tetragonal Sr₄PBiO in I4mm, tetragonal; r2SCAN; electron effective mass 0.27 electron masses
In3GaTe2SeS in Cm, +4.5% shear strain between [001] and [010]; HSE06+D3(BJ); computed smallest direct gap 1.120 eV; energy relative to the unstrained cell 4.686 meV/atom; shear stress 1.128 GPa
delta-AuSn in P63/mmc; LDA; density of states within about 0.2 eV of the Fermi level 0.328 states/eV per atom; mean Fermi velocity 11.43 10⁵ m/s
tetragonal TiRh₂Ge₂ in I4/mmm, tetragonal, +1% biaxial strain in the (001) plane; PBEsol; computed band gap 0.00 eV